First-principles data

[Ir(C3H4N2)(H2O)5]³⁺(aq) (octahedral, singlet, ligand bound by 1 ring N, protonated at ring N; ligand, in any protonation state: imidazole) was studied in B3LYP-D4/C-PCM with no outer waters, where its bond distance between the iridium centre and the N donor in the ligand ring equals 2.016 Å, its shortest Ir–OH2 bond length equals 2.061 Å and its longest Ir–water bond distance equals 2.108 Å.